Simulation summary

DFT (r2SCAN) gives Pb in place of Cu at a Σ5 symmetric tilt grain boundary in FCC Cu (boundary plane (210), tilt axis [001]) (one Pb atom per 0.14 nm² of boundary, pulled along its normal at 0 K with the lateral lattice held, 30-site bicrystal 3.6 Å across at its narrowest with boundaries 12 Å apart, strain counted from the clean bicrystal's length, tension positive) a normal stress at 18% elongation of 8.6 GPa, a normal stress at 19.5% elongation of 9.0 GPa and a normal stress at 20.25% elongation of 9.1 GPa.
DFT (r2SCAN) predicts that Sc-doped tetragonal (P42/nmc) Hf0.5Zr0.5O2 with Sc on 12.5% of cation sites and compensating vacancies on 3.12% of O sites (clamped to the polar phase's (001) plane at 0% biaxial strain, in its own lowest orientation, one quasi-random Hf14Zr14Sc4O62 cell) (remark: not checked against measurements; the tetragonal cell is distorted, and is tetragonal only on average) has a calculated VBM–CBM gap (counting any defect levels) of 4.68 eV.